Formula & Symmetry & Method & Result \\
\hline
VSb2Se7 & P-1 & r2SCAN+rVV10 & V/N 26.4 Å³ per atom \\
La3Mn2N5 & Immm & r2SCAN & ΔHf -1.19 eV/atom \\